compound & symmetry & case & method & remark & result \\
\hline
substitutional O at the Ni site 0.5 Å below the Ni/Si-terminated NiSi(111) surface & - & b < a < c setting, O relaxes off-site & rev-vdW-DF2 & this method missed its lab check on pure metals; reference state: a whole plane shifted sideways, so it may depend on the slab's size & solute segregation energy (zero at the corresponding site 4.0 Å deep, negative where this site is more stable) -1.89 eV \\
intermetallic BaPd & Cmcm & at the r2SCAN equilibrium geometry, lattice constants ordered a < c < b & DFT-HSE06 & this method found a gap on its coarse mesh, which may be false & average carrier speed at the Fermi level 5.69 ×10⁵ m/s \\